Calculated properties

Task: estimate the PBE0-D3(BJ) on r2SCAN+rVV10 geometries result for the reaction Mg-O + H2O → Mg-OH + H-O of one molecule with one Mg-O bond in MgAl$_2$O$_4$ with an amorphous structure (for cleavage of one typical Mg–O bond of length 2.05 Å, Mg center bound to 5 O, departing O bound to 3 Al and 1 Mg, angles at O of 96°, 111° and 114° to the bond) (remark: a learned potential made the glass).
Answer: calculated electronic gap of the cell at k = 0 before the gas molecule enters 6.05 eV and calculated Γ-point electronic gap of the cell in the initial state (molecule in place, not yet reacted) 6.18 eV

Q: What does r2SCAN+rVV10 give for pseudomorphic silver on gold (111)?
A: The ε = (a$_∥$ − a$_0$)/a$_0$, with a$_0$ from the film's own fcc (111) is 0.6 %.

Task: estimate the ωB97M-V/SMD//B3LYP-D4 result for transition state 1 in the aqueous-phase Ge–O scission of the GeO$_2$ model cluster Ge(OH)$_3$-OGeH$_3$ by HF (3 further explicit waters, etchant at 1 mol/L, associative path; at this point: Ge-F forms and 2 H transfers).
Answer: WBI(Ge–O_leaving) 0.74, charge of the central Ge in Knizia's intrinsic atomic orbital scheme 1.74 e, partial charge on the leaving oxygen from intrinsic atomic orbital analysis -0.92 e and Wiberg bond index (WBI) for the incipient Ge–F bond 0.18

Task: estimate the r2SCAN with semicore states result for an O atom (bonded to 1 In, 1 Ga and 1 Zn at 1.82 to 2.17 Å) in amorphous phase of In-Ga-Zn-O with 1:3:6 cation stoichiometry (quenched sample no. 1, free of defects) (remark: such values missed their lab check; a learned potential made the glass).
Answer: ¹⁷O quadrupolar coupling constant C_Q 4.87 MHz

Q: What does CCSD(T)//PBE0-D3(BJ) give for the gas-phase reaction InMe2(CH2SiMe3) → InMe2 + CH2SiMe3 (remark: not checked against measurements)?
A: The BDE at 298 K is 275.4 kJ mol⁻¹.

Q: What does RPBE//rev-vdW-DF2 give for the reaction CHNH* → HCN* + H* on N-terminated ε-TaN(10-11)?
A: The forward activation barrier from the adsorbed reactant is 1.15 eV.

Task: estimate the DD-r2SCAN result for a niobium dopant on a silicon site ($\mathrm{Nb_{Si}}$) in zinc-blende Si$_{0.5}$Ge$_{0.5}$ (ordered alloy, total magnetic moment 0 μB for q = +1 and 1 μB for q = 0) (remark: such values missed their lab check).
Answer: Franck–Condon relaxation energy in charge state +1 after a vertical transition from charge state 0 0.13 eV and Franck–Condon relaxation energy in charge state 0 after a vertical transition from charge state +1 0.47 eV

Q: What does LDA give for wurtzite GaN doped with 16.7% La on the cation sites ((0001) layer biaxially strained by 0%, one quasi-random Ga$_{40}$La$_8$N$_{48}$ structure, one polar domain) (remark: not checked against measurements)?
A: The piezoelectric tensor component e$_{33}$ is 1.04 C/m2, the piezoelectric tensor component e$_{31}$ is -0.58 C/m2, the piezoelectric tensor component e$_{15}$ is -0.49 C/m2 and the e$_{31}$,eff of a substrate-clamped thin film is -0.97 C/m2.

Q: What does DD-PBE0 + transition-state theory with r2SCAN prefactors give for an interstitial H$_2$ molecule in a-InZnO with In:Zn = 1:2 (mean of void-adjacent sites) (remark: a learned potential made the glass; not checked against measurements)?
A: The log10(Γ/s⁻¹) of the minimum-barrier H$_2$ → H(metal) + hydroxyl transition, q = 0, T = 100 °C is 7.2, the log10(Γ/s⁻¹) of the minimum-barrier H$_2$ → H(metal) + hydroxyl transition, q = 0, T = 250 °C is 8.5 and the log10(Γ/s⁻¹) of the minimum-barrier H$_2$ → H(metal) + hydroxyl transition, q = 0, T = 400 °C is 9.3.

Q: What does RPBE//r2SCAN+rVV10 give for the etch step (*O)2(*S)SiF + CH3F(g) → (*O)(*S)SiF2 + *OCH3 (CH3F breaking the Si-O back bond; S in place of one of the site's O neighbours) on α-cristobalite SiO2(101) with 4.9 single silanols per nm² (1.63 nm² cell) (remark: not checked against measurements)?
A: The reaction energy with the separated reactants as the zero of energy is 1.27 eV.

Task: estimate the r2SCAN-D4//PBE0-D3(BJ) result for the gas-phase reaction Nb((CH3)3CN)(N(CH3)2)3 → NbH((CH3)3CN)(N(CH3)2)2 + CH3NCH2 (remark: the same calculation in ωB97M-V missed its lab check on main-group barriers; the saddle lies below the separated products).
Answer: Eyring activation enthalpy at 298 K (single step) 172.8 kJ mol⁻¹

Task: estimate the PBEsol result for pseudomorphic Ru on Ti(0001) (remark: the same calculation in r2SCAN+rVV10 missed its lab check on wetting; the slab's magnetism may be an artefact; includes a change of the substrate itself).
Answer: energy change per atom on transferring metal from its unstrained bulk to monolayer 1 (negative when it wets) -0.33 eV, formation energy per atom of monolayer 2 relative to the unstrained bulk metal 0.95 eV, change in surface free energy from the first ML at 0 K, with the metal chemical potential set to the bulk metal -0.73 J/m², cohesive energy per atom of the first monolayer on the substrate, including film–substrate bonding, vs. free atoms (positive = bound) 8.10 eV and first-monolayer subsurface energy relative to the surface overlayer, per atom (negative if burial is favoured) -0.22 eV

Task: estimate the PBEsol on r2SCAN+rVV10 geometries result for a vacuum-separated ZrO$_2$ (-101) slab containing 4 cation layers and constructed from the monoclinic structure (space group P21/c) (unpassivated) (remark: not checked against measurements; the film left that phase as it relaxed, and what it became depends on the search).
Answer: surface excess energy per unit area relative to the parent crystal, averaged over both sides 1.249 J/m², E − E(bulk monoclinic P21/c) 689.3 meV per cation and abs. face-to-face vacuum-level offset 0.00 eV

Task: estimate the r2SCAN + Boltzmann transport with electron-phonon scattering result for MoSi2-type Ti$_2$Pd [I4/mmm] (remark: this method missed its lab check on Hall coefficients for a constant mean free path).
Answer: low-field Hall coefficient R$_0$ for H ∥ a at T = 295 K 1.22 ×10⁻¹⁰ m³/C, 295 K low-field ordinary Hall coefficient (B along c, electrons negative, holes positive) -1.22 ×10⁻¹⁰ m³/C, orientationally averaged weak-field ordinary Hall coefficient at 295 K 0.404 ×10⁻¹⁰ m³/C and Hall mobility μ$_H$ limited by electron-phonon scattering (T = 295 K, from orientationally averaged quantities) 2.7 cm²/Vs

Task: estimate the a collision-limit estimate on r2SCAN-D4//PBE0-D3(BJ) result for the gas-phase reaction In(CF3)Cl2 → InCl2 + CF3 (remark: not checked against measurements).
Answer: log10 of an upper bound on the high-pressure rate constant in s⁻¹ at 200 °C -4.4, log10 of an upper bound on the high-pressure rate constant in s⁻¹ at 300 °C -0.5 and log10 of an upper bound on the high-pressure rate constant in s⁻¹ at 400 °C 2.3

Task: estimate the rev-vdW-DF2 result for the reaction Ru(chd)(CO)3* → Ru(cyclo[CH2CHCHCHCHCH])(CO)3* + H* on Ru(0001) precovered with 7.5 CO per nm² (1.59 nm² cell, chd: 1,3-cyclohexadiene) (remark: this method puts whole depositions too far uphill).
Answer: ΔE$_r$ (each adsorbed species calculated separately) 0.19 eV